Simulation summary

According to rev-vdW-DF2, CuBiO2 (Pma2) has a unit-cell edge length a of 4.810 Å, a lattice parameter b of 6.538 Å, a cell length c of 4.238 Å, a theoretical density of 7.588 g/cc, an average nearest-neighbor distance of 1.987 Å and a distance from bismuth to the closest atom in its first coordination shell of 2.254 Å.
According to r2SCAN, trigonal Al$_2$Ga$_2$N$_3$As (No. 156) (uniaxial strain ∥ [0001]: -2.4%) has a unit-cell edge length a of 3.352 Å, a cell length c of 10.91 Å, a theoretical density of 4.856 g/cc, an average nearest-neighbor distance of 1.957 Å, a distance from arsenic to the closest atom in its first coordination shell of 2.279 Å and a longest center-to-vertex distance in the As coordination polyhedron of 2.407 Å.
At the PBEsol level, Mn2PdNiSb2 (R3m) (-1% biaxial strain in the (0001) plane) shows a unit-cell edge length a of 4.168 Å, a cell length c of 21.02 Å, a theoretical density of 8.167 g/cc, an average nearest-neighbor distance of 2.529 Å, a distance from palladium to the closest atom in its first coordination shell of 2.593 Å and a longest center-to-vertex distance in the Pd coordination polyhedron of 2.697 Å.
According to r2SCAN, V4Al23 (P63/mmc) has a unit-cell edge length a of 7.623 Å, a cell length c of 16.91 Å, a theoretical density of 3.216 g/cc and an average nearest-neighbor distance of 2.648 Å. Experimentally, it has a = 7.693, c = 17.04 Å (V4Al23 type) and a density of 3.134 g/cm³ (X-ray).